First-principles data

compound & functional & remark & result \\
\hline
P63/mmc C(0001) on P-6m2 MoC(11-20) & r²SCAN+rVV10 & - & work of separation W_sep 0.65 J m-2; shortest nearest-neighbour distance across the interface 2.62 Å; ΔΦ (C relative to MoC) 0.05 eV \\
P-3m1 CaMg2N2(0001) on P-62m CaAgAs(0001) & r²SCAN+rVV10 & - & work of separation W_sep 0.72 J m-2; shortest nearest-neighbour distance across the interface 2.43 Å; dipole-induced potential shift at the interface -0.30 eV \\
Au(111) on La-terminated X1 oxyorthosilicate-type La2SiO5(010) & r²SCAN+rVV10 & this method failed a lab check: a work of adhesion's change between two substrates & work of separation W_sep 0.71 J m-2; adhesion work (no more than twice the surface energy of the metal) 0.71 J m-2; Young's contact angle 115 ° \\
Pm-3m LuPd(111) on P4/mmm CoPt(101) & r²SCAN+rVV10 & - & work of separation W_sep 3.23 J m-2; shortest nearest-neighbour distance across the interface 2.62 Å; ΔΦ (LuPd relative to CoPt) -1.18 eV \\
Ir(001) on B-ended ReB2(0001) (rhenium diboride structure) & r²SCAN+rVV10 & the interface didn't stay intact & work of separation W_sep 4.91 J m-2; adhesion work (no more than twice the surface energy of the metal) 4.91 J m-2; Young's contact angle 68 °; interface distance d_int -0.04 Å \\
cubic ZnAl2O4(100)/PbFCl-type NdOCl(001) junction & r²SCAN+rVV10 & - & work of separation W_sep 1.56 J m-2; shortest nearest-neighbour distance across the interface 2.35 Å; dipole-induced potential shift at the interface 0.76 eV \\
P-4m2 AlGaAs2(001) [zincblende (100)] on P42/mnm TiO2(100) & r²SCAN+rVV10 & - & work of separation W_sep 0.39 J m-2; shortest nearest-neighbour distance across the interface 1.96 Å; dipole-induced potential shift at the interface -0.27 eV \\
TaN(10-10) [P-6m2]/cubic SiGe(110) junction & r²SCAN+rVV10 & this method failed a lab check: work of separation & work of separation W_sep 1.13 J m-2 \\
Pmmn Ag3Sn(100) on Cmce Ga(001) & r²SCAN+rVV10 & - & work of separation W_sep 1.26 J m-2; shortest nearest-neighbour distance across the interface 2.56 Å; ΔΦ (Ag3Sn relative to Ga) 0.37 eV \\
Ag(001) on rock salt-type KCl(001) & r²SCAN+rVV10 & this method failed a lab check: a work of adhesion's change between two substrates & work of separation W_sep 0.37 J m-2; adhesion work (no more than twice the surface energy of the metal) 0.37 J m-2; Young's contact angle 136 ° \\
cubic ScAs(100)/cubic Laves phase ZrW2(100) junction & r²SCAN+rVV10 & - & work of separation W_sep 3.11 J m-2; shortest nearest-neighbour distance across the interface 2.65 Å; ΔΦ (ScAs relative to ZrW2) 0.18 eV \\
Fm-3m SnTe(110) on F-43m CdTe(110) & r²SCAN+rVV10 & - & ideal work of separation 0.58 J m-2; smallest atom-to-atom distance between the two slabs 2.89 Å; dipole-induced energy shift at the interface -0.18 eV \\
rutile RuO2(110)/orthorhombic Zn2SnO4(001) [spinel (100)] junction & r²SCAN+rVV10 & this method failed a lab check: work of separation & work of separation W_sep 1.25 J m-2 \\
Pb(001) on TiSi2(010) (C49 type) & r²SCAN+rVV10 & - & work of separation W_sep 1.09 J m-2; adhesion work (no more than twice the surface energy of the metal) 0.93 J m-2; Young's contact angle 0 °; interface distance d_int 2.37 Å \\
monoclinic Cu2SnS3(010)/orthorhombic Sb2S3(100) junction & r²SCAN+rVV10 & - & work of separation W_sep 0.40 J m-2; shortest nearest-neighbour distance across the interface 2.29 Å; dipole-induced potential shift at the interface 0.30 eV \\
orthorhombic BaPdS2(010)/orthorhombic BaSiO3(001) junction & r²SCAN+rVV10 & - & work of separation W_sep 0.81 J m-2; shortest nearest-neighbour distance across the interface 2.56 Å; dipole-induced potential shift at the interface 0.23 eV \\
CoAl(110) on TiO2(001) (anatase type) & r²SCAN+rVV10 & this method failed its lab check & work of separation W_sep 1.35 J m-2; adhesion work (no more than twice the surface energy of the metal) 1.35 J m-2; Young's contact angle 120 ° \\
tetragonal Sr2ZnN2(001)/tetragonal WO3(001) junction & r²SCAN+rVV10 & - & work of separation W_sep 1.11 J m-2; shortest nearest-neighbour distance across the interface 2.54 Å; dipole-induced potential shift at the interface -4.68 eV \\
rhombohedral Pt3Te4(0001)/monoclinic HfO2(10-1) junction & r²SCAN+rVV10 & this method failed a lab check: work of separation & work of separation W_sep 0.51 J m-2 \\
Pm-3m ThRh3(111) on Fm-3m Pt(111) & r²SCAN+rVV10 & - & work of separation W_sep 4.04 J m-2; shortest nearest-neighbour distance across the interface 2.57 Å; ΔΦ (ThRh3 relative to Pt) -1.90 eV \\
cubic LaSe(100)/perovskite KMgH3(110) junction & r²SCAN+rVV10 & this method failed a lab check: work of separation & work of separation W_sep 0.71 J m-2 \\
tetragonal YB4(110)/tetragonal Zr5Te4(110) junction & r²SCAN+rVV10 & - & work of separation W_sep 1.68 J m-2; shortest nearest-neighbour distance across the interface 2.31 Å; ΔΦ (YB4 relative to Zr5Te4) 0.84 eV \\
P6/mmm LaZn5(0001) on P63/mmc Ta2GaC(0001) & r²SCAN+rVV10 & - & work of separation W_sep 4.36 J m-2; shortest nearest-neighbour distance across the interface 2.73 Å; ΔΦ (LaZn5 relative to Ta2GaC) -0.31 eV \\
β-KBiS2(11-20)/cubic SrTiO3(100) junction & r²SCAN+rVV10 & - & work of separation W_sep 0.62 J m-2; shortest nearest-neighbour distance across the interface 2.19 Å; dipole-induced potential shift at the interface -0.62 eV \\
rhombohedral YOF(0001)/zircon-type HfSiO4(100) junction & r²SCAN+rVV10 & - & work of separation W_sep 1.11 J m-2; shortest nearest-neighbour distance across the interface 1.97 Å; dipole-induced potential shift at the interface -1.00 eV \\
413 MAX phase AlTi4N3(0001)/cubic AlP(111)A junction & r²SCAN+rVV10 & this method failed a lab check: work of separation & work of separation W_sep 2.97 J m-2 \\
monoclinic Ba3P14(010)/orthorhombic antiperovskite Ca3AsN(100) junction & r²SCAN+rVV10 & - & work of separation W_sep 1.11 J m-2; shortest nearest-neighbour distance across the interface 1.66 Å; dipole-induced potential shift at the interface 2.76 eV \\
Fm-3m HfN(100) on Pmc21 AlInN2(010) [wurtzite (10-10)] & r²SCAN+rVV10 & this method failed a lab check: work of separation & work of separation W_sep 2.52 J m-2 \\
tetragonal Bi2OS2(001)/hexagonal CuScO2(11-20) junction & r²SCAN+rVV10 & - & work of separation W_sep 0.83 J m-2; shortest nearest-neighbour distance across the interface 2.67 Å; dipole-induced potential shift at the interface 0.49 eV \\
Pm-3m YAg(110) on P42/mnm GeO2(110) & r²SCAN+rVV10 & this method failed a lab check: work of separation & work of separation W_sep 2.64 J m-2 \\
monoclinic HfSe3(001)/cubic ZnSe(100) junction & r²SCAN+rVV10 & - & work of separation W_sep 0.27 J m-2; shortest nearest-neighbour distance across the interface 3.04 Å; dipole-induced potential shift at the interface -0.61 eV \\
ferroelectric orthorhombic HfO2(100)/rhombohedral SbI3(10-11) junction & r²SCAN+rVV10 & - & work of separation W_sep 0.48 J m-2; shortest nearest-neighbour distance across the interface 2.01 Å; dipole-induced potential shift at the interface -0.21 eV \\